hexagonal bismuth diselenide (BiSe2) [P63/mmc] / PET-MAD-S 1.6 (machine-learned potential) (remark: doubtful: it includes the strain energy of another functional's geometry) / total-energy difference E − E_C2/m 269.1 meV per atom
anatase-type zirconium dioxide / rigid-ion Morse (force field) / total-energy difference E − E_C2/m -102.1 meV per atom
rhombohedral aluminum oxide (Al2O3) [R-3] / rigid-ion Morse (force field) / total-energy difference E − E_C2/m 78.46 meV per atom
cubic molybdenum diarsenide (MoAs2) [Pa-3] / optB88-vdW (remark: doubtful: it includes the strain energy of another functional's geometry) / total-energy difference E − E_C2/m 552.5 meV per atom